With SCAN, we obtain for tetragonal TiAlN₂ in P4/mmm (remark: doubtful: it includes the strain energy of another functional's geometry) an energy of mixing from AlN and TiN in the Fm-3m structure of 183.0 meV/atom.

Calculations on Ti3AlN4 in Pm-3m with HSE (remark: doubtful: it includes the strain energy of another functional's geometry) yield an energy of mixing from AlN and TiN in the Fm-3m structure of 124.7 meV/atom.